crystal, case, theory, remark, nearest Ir neighbour distance from the W solute [angstrom], atoms-in-molecules (AIM) charge of the W solute atom [e], Hirshfeld magnetic moment on the W solute atom [μB], V_Vor(W solute) [Å³]
tungsten at the coincidence-lattice interface of iridium (111) with the titanium-terminated (111) face of TiN, "site of lowest segregation energy, one solute atom per 1.02 nm², near-coincidence match of 16:13 surface cells, in-plane rotation 13.9°, misfit accommodated by straining TiN 0.8% and 0.8%", r²SCAN, "an idealized interface, with no sites tried inside the TiN", 2.68, 1.34, 0.00, 14.1